DFT results

r²SCAN run on O vacancy with added 2 F near the interface of SiO2 on Si0.75Ge0.25(001) strained to Si, 0.3 Å deep in Si0.75Ge0.25, measured from interface 1 (remark: one site in one model; shallow levels aren't counted; includes a wider rearrangement of the stack) finished: charge state with the lowest formation energy at every Fermi level in the Si0.75Ge0.25 gap = 0.00 e
harmonic transition-state theory on r2SCAN+rVV10//rev-vdW-DF2 run on the reaction HN(CH3)2* → N(CH3)2* + H* on Al-terminated NiAl(100) (remark: the same calculation in rev-vdW-DF2 missed its lab check on barriers) finished: log10 of the forward rate coefficient in s⁻¹ at 200 °C = 6.8, log10 of the forward rate coefficient in s⁻¹ at 300 °C = 8.0, log10 of the forward rate coefficient in s⁻¹ at 400 °C = 8.8, log10 of the reverse reaction rate per site in s⁻¹ at unit coverages and 300 °C = 1.2, log₁₀ of the surface reaction probability per collision from the gas phase at 300 °C = 0.0
LAK on r2SCAN geometries run on amorphous In-Ga-Zn oxide (In:Ga:Zn = 2:1:3), O atom (bonded to 4 Zn; 2.93 Å from the defect) at an O vacancy holding one H (charge +1; as H on metal; the missing O was bonded to 2 In and 2 Zn; nearest metals Zn at 1.8 Å, In at 2.0 Å, In at 2.5 Å, Zn at 2.7 Å and In at 3.5 Å) (remark: such values missed their lab check; a learned potential made the glass) finished: electric quadrupole coupling constant C_Q of the O-17 nucleus = 1.13 MHz
HISS run on α-alumina, molybdenum at an interstitial site, total magnetic moment 1 μB for q = -1 and 0 μB for q = -2 (remark: one charge is never the lowest (negative U); such values missed their lab check) finished: energy released on relaxing charge state -1 from the equilibrium geometry of charge state -2 to its own = 1.12 eV, Huang–Rhys factor for lattice relaxation after the charge-state change -2 → -1, evaluated in charge state -1 = 15, effective vibrational energy ħΩ of the charge -1 state along the -1/-2 configuration coordinate = 65 meV, energy released on relaxing charge state -2 from the equilibrium geometry of charge state -1 to its own = 1.11 eV, Huang–Rhys factor for lattice relaxation after the charge-state change -1 → -2, evaluated in charge state -2 = 15, effective vibrational energy ħΩ of the charge -2 state along the -1/-2 configuration coordinate = 64 meV
HSE run on Al vacancy near the pseudomorphic Al0.5Ga0.5N/GaN(0001) interface, 3.5 Å into Al0.5Ga0.5N from interface 2, N-face GaN (000-1) / Al0.5Ga0.5N, 4-fold N coordination (remark: one site in one model; the defect moves or rebonds away from this site; not converged with the cell's size; this method missed its lab check) finished: spacing of the (q/q−1) and (q+1/q) charge transition levels, U_eff = ε(q/q−1) − ε(q+1/q), at q = +3 = 1.03 eV
transition-state theory on HSE06-D3(BJ)//r2SCAN+rVV10 with a ωB97M-V cluster correction run on β-Si3N4(0001) with 6.0 OH and 6.0 NH per nm², etch step (*N)2(*NH)SiF + HF(g) + HF(g) → (*N)(*NH)SiF2 + *NH + HF(g) (HF breaking the Si-N back bond (to *N), with a second HF as the proton's relay), 1.50 nm² cell (remark: r2SCAN+rVV10 missed its lab check on barriers; the surface is metastable, as it has a lower form) finished: log10 k (k in s⁻¹, reaction from the adsorbed state, 25 °C) = -9.9, log10 k (k in s⁻¹, reaction from the adsorbed state, 250 °C) = -0.6, log10 k (k in s⁻¹, reaction from the adsorbed state, 600 °C) = 4.3
r²SCAN run on cubic cobalt aluminide (CoAl) (space group Pm-3m), bromine at an interstitial site, HBr/H2 atmosphere at 1 bar per gas, in the absence of compound formation (remark: not checked against measurements; run without spin, though r2SCAN would give the crystal moments; the small cell strains the interstitial, raising its energy) finished: common logarithm of the equilibrium Br-to-host atom ratio in solid solution at 100 °C = -154.9, common logarithm of the equilibrium Br-to-host atom ratio in solid solution at 400 °C = -88.1, common logarithm of the equilibrium Br-to-host atom ratio in solid solution at 800 °C = -57.0
PBEsol at r2SCAN's lattice run on wurtzite GaN (space group P63mc), B on Ga's site next to Li on Ga's site, charge -2, C1 symmetry, local vibrational mode: the 2nd highest of 8 found about its light atoms (remark: further local modes may be missing; may lie within the host's longitudinal optical band) finished: vibrational frequency in the harmonic approximation = 749 cm^-1
HSE06 on r2SCAN geometries run on amorphous In-Ga-Zn oxide (In:Ga:Zn = 1:1:4), O atom (bonded to 1 Ga and 3 Zn; 2.96 Å from the defect) at an O vacancy with one H 4.2 Å away (charge -1; as H on metal; the missing O was bonded to 1 In and 3 Zn; the metals nearest to the vacant site are Ga at 1.5 Å, In at 1.8 Å, Zn at 2.5 Å, Zn at 2.6 Å and Zn at 3.3 Å) (remark: such values missed their lab check; a learned potential made the glass; metals trap two of the electrons, and in HSE06 such forms are almost never as stable as charge +1; the sign means little, as η is near 1) finished: electric quadrupole coupling constant C_Q of the O-17 nucleus = -3.12 MHz
harmonic transition-state theory on rev-vdW-DF2 run on reaction Ir(EtCp)(cod)* → Ir(cyclo[CCH2CH2CHCHCH2CH2CH])(EtCp)* + H* on Ir(211) precovered with 7.7 CO per nm², 1.82 nm² cell, cod: 1,5-cyclooctadiene (remark: this method missed its lab check on clean surfaces' barriers; the barrier may be too high, as the path starts above the reactants' lowest state; may be too fast, as any rise to the separated fragments isn't counted) finished: log10 of the forward rate coefficient in s⁻¹ at 200 °C = -5.6, log10 of the forward rate coefficient in s⁻¹ at 300 °C = -2.4, log10 of the forward rate coefficient in s⁻¹ at 400 °C = -0.2
r²SCAN run on single H atom inserted into amorphous Ru37Ta37N26, in one cell, at the most stable site, with nearby atoms Ru 1.74, Ru 1.75, Ta 2.17 Å away (remark: a learned potential made the glass) finished: ν_min of the three H modes (host fixed) = 545 cm^-1, median of the three hydrogen vibration frequencies in the frozen-host approximation = 1274 cm^-1, highest of the three H vibrational frequencies with host atoms fixed = 1427 cm^-1
PBEsol on HSE06 geometries run on germanium (Ge), nitrogen–oxygen defect pair (N(Ge)–O(i)), at the measured lattice, charge 0, spin 1/2, about C1 symmetry, nucleus: Ge with 3 Ge at 2.45 Å, with the most spin finished: spin density integrated over the atom's Voronoi cell = 0.329 electrons
rev-vdW-DF2 run on reaction of adsorbed acac with adsorbed O to give adsorbed CH3C(O)CHC(CH2)O and OH on Rh(100), acac: acetylacetonate finished: d_TS(C-H), breaking bond = 1.41 Å, H-O bond length in the transition state (forming bond) = 1.20 Å, imaginary frequency of the transition state (magnitude, rigid slab) = 1244 cm^-1, net atomic Bader charges summed over the adsorbate in the transition state = -1.36 e, zero-point vibrational energy correction to the forward reaction barrier = -0.13 eV
r2SCAN+rVV10 + harmonic transition-state theory on rescaled rev-vdW-DF2 geometries and vibrations run on H migration toward the Ni/Si-terminated (010) face of NiSi from just beneath it, axes b < a < c, the most weakly bound atom of an adsorbed layer of 10.4 H atoms/nm² (6 per cell), with the others left on the surface, from its most stable site up to 2.15 Å deep to that on the surface, no tunneling (remark: not checked against measurements) finished: log₁₀ rate constant (s⁻¹) at 200 °C = 10.4, log₁₀ rate constant (s⁻¹) at 300 °C = 10.9, log₁₀ rate constant (s⁻¹) at 400 °C = 11.2
r²SCAN run on gallium zinc oxide (amorphous, 1 Ga per 5 Zn), O atom (bonded to 4 Zn; 3.20 Å from the defect) at an O vacancy (charge +2; the missing O was bonded to 1 Ga and 3 Zn; nearest metals Zn at 2.0 Å, Zn at 2.4 Å, Zn at 2.6 Å, Ga at 2.6 Å and Zn at 3.0 Å) (remark: not checked against measurements; a learned potential made the glass; without the cell's charged background, about 0.2 eV higher per unit of positive charge; with the core hole its sign may differ) finished: initial-state O 1s core-level binding energy shift relative to the O average in the defect-free film = 0.03 eV, change in the atom's initial-state O 1s binding energy on introducing the defect = -0.01 eV
GGA-PBEsol run on 2H-molybdenum disulfide (space group P63/mmc), carbon substitutional on sulfur, 2H polytype, at the measured lattice, charge -1, C3v symmetry, local vibrational mode: the highest of 2, 2-fold degenerate finished: vibrational frequency in the harmonic approximation = 591 cm^-1
harmonic transition-state theory on r2SCAN+rVV10//rev-vdW-DF2 run on CH3–I bond-breaking step CH3I* → CH3* + I* on Al-terminated D023-ZrAl3(110) (remark: the same calculation in rev-vdW-DF2 missed its lab check on barriers) finished: log10 of the forward rate coefficient in s⁻¹ at 200 °C = 7.0, log10 of the forward rate coefficient in s⁻¹ at 300 °C = 7.9, log10 of the forward rate coefficient in s⁻¹ at 400 °C = 8.6, log10 of the reverse reaction rate per site in s⁻¹ at unit coverages and 300 °C = -9.4, log₁₀ of the surface reaction probability per collision from the gas phase at 300 °C = -2.7
B3LYP-D4/C-PCM run on second transition structure in the aqueous cleavage of the silicon-silicon bond of Si(OH)3-SiH2F (a cluster model of silicon) by OH⁻, 3 further explicit waters, etchant at 1 mol/L, associative path; at this point: Si-Si breaks finished: Si–Si distance to the leaving group = 2.929 Å, magnitude of the imaginary vibrational frequency = 149 cm^-1
TASK on r2SCAN geometries run on BP (F-43m) with a substitutional tin concentration of 1.3×10²¹ cm⁻³ (3.12% of the boron sublattice), periodic charge-neutral doping, pristine r2SCAN lattice constants, SOC not included (remark: the same calculation in HSE06 missed its lab check) finished: calculated doping-induced change in the separation of the host-like conduction and valence band edges = -0.162 eV
HSE06 on r2SCAN geometries run on amorphous In-Zn oxide (In:Zn = 1:2), O atom (bonded to 3 In and 1 Zn; 2.74 Å from the defect) at interstitial H (charge -1; as a hydroxyl; nearest metals Zn at 2.2 Å, Zn at 2.4 Å, Zn at 2.5 Å, In at 2.7 Å and In at 2.7 Å) (remark: such values missed their lab check; a learned potential made the glass; metals trap two of the electrons, and in HSE06 such forms are almost never as stable as charge +1; includes a lasting rearrangement of the glass) finished: electric quadrupole coupling constant C_Q of the O-17 nucleus = 2.73 MHz
LAK on r2SCAN geometries run on Ga2O3 in the amorphous state, Ga atom (bonded to 5 O; 3.94 Å from the defect) at an O vacancy holding one H (charge +1; as H on metal; the missing O was bonded to 3 Ga; nearest metals Ga at 1.9 Å, Ga at 2.0 Å, Ga at 2.4 Å, Ga at 2.8 Å and Ga at 3.6 Å) (remark: such values missed their lab check; a learned potential made the glass) finished: C_Q(⁷¹Ga) = 13.3 MHz
r2SCAN+rVV10 run on initially clean W(110) after adsorption of 10.6 Br atoms per nm², in-plane supercell area: 0.85 nm2 (remark: from a provisional projection) finished: average Br–W ICOHP of added Br bonded to 3 W = -2.37 eV, mean ICOBI per Br–W bond, added Br with 3 W neighbors = 0.36
HSE06 on r2SCAN geometries run on indium zinc oxide (amorphous, 2 In per 1 Zn), Zn atom (bonded to 5 O; 3.69 Å from the defect) at interstitial H (charge -1; as H on metal; nearest metals Zn at 1.7 Å, In at 2.1 Å, In at 2.2 Å, In at 3.0 Å and In at 3.0 Å) (remark: such values missed their lab check; a learned potential made the glass; usually not the lowest form at this charge) finished: ⁶⁷Zn quadrupole coupling constant (C_Q) = 14.2 MHz
r2SCAN with half a core hole run on amorphous 3:1:1 indium-gallium-zinc oxide, O atom (of a hydroxyl; neighbours Zn at 1.94 Å (which has 4 O), In at 2.29 Å (5 O), In at 2.33 Å (6 O); H at 0.969 Å; 0.97 Å from the defect) at interstitial H (charge +1; as a hydroxyl; nearest metals Zn at 2.3 Å, Zn at 2.5 Å, In at 2.6 Å, In at 2.8 Å and In at 2.8 Å) (remark: such values missed their lab check; a learned potential made the glass; includes a lasting rearrangement of the glass) finished: defect-induced shift of the same atom's O K-edge onset = 1.61 eV, defect-induced shift of the same atom's O K-edge absorption centroid = 1.53 eV
GGA-PBEsol run on cubic indium arsenide (InAs) (space group F-43m), uniaxial tension along [111] superimposed on a constant hydrostatic pressure of 4 GPa, other stress components relaxed, stress and strain relative to the hydrostatic state finished: true tensile stress σ at ε = 1% = 0.95 GPa, true tensile stress σ at ε = 2.5% = 2.39 GPa, true tensile stress σ at ε = 5% = 4.81 GPa, true tensile stress σ at ε = 7.5% = 7.16 GPa, true tensile stress σ at ε = 10% = 9.38 GPa, true tensile stress σ at ε = 12.5% = 11.3 GPa
GGA-PBEsol run on hydroxylated monoclinic HfO2(-111), with 2.3 terminal OH and 2.3 bridging OH per nm², band of the symmetric N-C stretch of CH3 bonded to N (one mode per cell) at the reacting site after the step O-H* + SiMe2(NMe2)2 → O-SiMe2(NMe2)* + HNMe2, 1.3 nm² cell (remark: such values missed their lab check in r2SCAN+rVV10; the product may have lower forms) finished: vibrational frequency in the harmonic approximation = 908 cm^-1
TASK on r2SCAN geometries run on GaSb (F-43m) with a substitutional germanium concentration of 1.1×10²¹ cm⁻³ (6.25% of the antimony sublattice), periodic doping, neutral charge state, lattice vectors held at pristine r2SCAN+rVV10 values, SOC off (remark: not checked against measurements) finished: band velocity renormalization v/v_undoped at the Fermi surface (corrected for Brillouin-zone folding) = 1, spectral weight of the unfolded band at the Fermi surface = 97 %, proportion of the band's wavefunction weight on Ge sites at E = E_F = 4.9 %, projected weight of the undoped band on the atom to be replaced, at the Fermi surface = 4.8 %
DD-RSH-CAM run on orthorhombic MgZnO2 (space group Pmc21), tantalum at an interstitial site, ordered phase of the alloy (remark: a lower state may be missing; spin-orbit coupling matters here, and is left out; less sure for a partly filled d or f shell; the host's gap may be too wide; the guest may have taken a host atom's site; this method missed its lab check) finished: (+3/+1) charge transition level above the VBM = 4.80 eV, (+3/+1) charge transition level below the CBM = 0.93 eV
r2SCAN on r2SCAN+rVV10 geometries run on hydroxylated monoclinic ZrO2(-111), with 4.5 bridging OH per nm², surface O atom (bonded to H and Zr, and to Zr of the adsorbate; 0.4 Å above the adsorbate-free surface's top heavy atom) beside intact adsorbed ZrCp(NMe2)3, coverage 0.75 per nm² (remark: partly dissociated, with a bond stretched by over 18%; a bond of the surface opens) finished: Bader atomic charge q(O) in the electronic ground state = -1.33 e, O Bader charge (core-hole state, incl. hole charge) = -0.98 e
RPBE run on diffusion of the pair of substitutional S and a vacancy on Cu sites along the (211) twin boundary in θ-CuAl2 (remark: not checked against measurements; the defect's lowest form includes an antisite, and might come apart) finished: ΔE_seg (reference: same defect in bulk CuAl2, negative = segregation favored) = -0.73 eV
TASK on r2SCAN+rVV10 geometries run on 2H-stacked MoTe2 (P63/mmc) in which arsenic substitutes for 1% of the tellurium atoms (impurity density 2.6×10²⁰ cm⁻³), layered bulk, periodic dopants (q = 0), undoped r2SCAN+rVV10 cell, w/o SOC (remark: the same calculation in HSE06 missed its lab check) finished: absorption-edge blueshift of the pristine host in the rigid-band approximation (RBA) at equivalent hole doping = 0.056 eV, optical effective mass m*_opt (undoped host, rigid bands, same hole concentration) = 1.09 m₀, unscreened plasma frequency ħω_p (rigid-band model of the undoped host, same hole density) = 0.572 eV
HSE run on silicon (Si), selenium–fluorine defect pair (Se(Si)–F(i)), charge 0, spin 1/2, about Cs symmetry, nucleus: Si with 4 Si at 2.34 to 2.36 Å, 5.79 Å from the atom with the most spin, mean of 2 alike (remark: probably depends on the cell's size; sensitive to the k-mesh; the isotropic part lacks core polarization) finished: A_iso(²⁹Si) = -16.3 MHz, anisotropic HF interaction constant b for ²⁹Si (defined by A∥ = a + 2b) = -0.20 MHz